Crystal & Space group & Case & Method & Remark & Result \\
\hline
hexagonal close-packed aluminium & - & -1.6% uniaxial strain parallel to [0001] & vdW-DF3-opt1 & - & density of states within about 0.2 eV of the Fermi level 0.410 states/eV per atom; mean Fermi velocity 15.23 10⁵ m/s; uniaxial stress, positive in tension -1.567 GPa \\
hexagonal SrMg$_2$Ag$_3$ & P6/mmm, hexagonal & - & optB88-vdW & doubtful: it includes the strain energy of another functional's geometry & formation energy -0.2 eV per atom \\